First-principles data

We ran r²SCAN on MnFeCo2Ni (Fmm2) (+2.4% biaxial strain in the (001) plane) and found that its density of states within about 0.2 eV of the Fermi energy is 0.765 states/eV per atom, its spin polarization near EF is -48.86 % and its highest spin moment of any atom is 3.001 μ_B.
We ran PET-OMat-S (machine-learned potential) on HT-TiPtGe (Pnma) (remark: without LO-TO splitting) and found that its highest Γ-point phonon frequency is 288 cm^-1.